{"compound": "Al2O6W", "space_group": "Pbcn", "method": "r2SCAN+U", "cell volume per atom [Å³ per atom]": 9.5}
{"compound": "MnPtAu", "space_group": "Imm2", "method": "r2SCAN meta-GGA", "formation energy per atom [eV atom⁻¹]": -0.42}
{"compound": "NbP2S8", "space_group": "Cmce", "method": "r2SCAN+rVV10", "modulus of rigidity [GPa]": 11, "Young's modulus [GPa]": 26}
{"compound": "tetragonal AlPt3", "space_group": "P4/mbm", "method": "r2SCAN meta-GGA", "theoretical density [g/cm^3]": 17.25, "signed distance to the hull of all other phases (positive above) [meV/atom]": -37, "cohesive energy [eV atom⁻¹]": 5.88, "Fermi-level density of states [per eV per atom]": 0.51, "experiment": "AlPt3 (phase not stated): density = 17.453 g/cm³ (X-ray)"}
{"compound": "LaCO", "space_group": "C2/m", "method": "r2SCAN+rVV10", "cell volume per atom [Å³ per atom]": 17.0}
{"compound": "ordered W0.5Mo0.5Se2", "space_group": "Cmc21", "method": "r2SCAN meta-GGA", "net magnetization [μ_B/atom]": 0.00}
{"compound": "O2SnSr", "space_group": "Pmmn", "method": "HSE06 hybrid DFT", "calculated bandgap energy [eV]": 1.79}
{"compound": "C2In2TaV2", "space_group": "P-3m1", "method": "DFT (PBEsol)", "weighted surface energy γ̄ (Wulff shape) [J m-2]": 1.31, "proportion of the equilibrium particle surface occupied by the dominant facet type [%]": 59, "flatness of the crystal's equilibrium form": 1.51, "elongation of the equilibrium morphology": 1, "particle sphericity from the Wulff construction": 0.83, "energy of formation of a 5 nm nanocrystal [eV atom⁻¹]": -0.273}
{"compound": "Pt3Y3Zr2", "space_group": "P63/mcm", "method": "r2SCAN meta-GGA", "remark": "the magnetic order is undecided", "net magnetization [μ_B/atom]": 0.12}
{"compound": "Ac2CoO4", "space_group": "I4/mmm", "method": "r2SCAN meta-GGA", "cell volume per atom [Å³ per atom]": 15.9}
{"compound": "Bi3Te4Zr2", "space_group": "P-3", "method": "r2SCAN+rVV10", "cell volume per atom [Å³ per atom]": 34.7}
{"compound": "I2KNaSrTe", "space_group": "Ibam", "method": "r2SCAN+rVV10", "formation energy per atom [eV atom⁻¹]": -1.69}